Ag1 H1 S1 Zn1 (#166)
functional: optB88-vdW
cell volume per atom: 15.7 Å^3/atom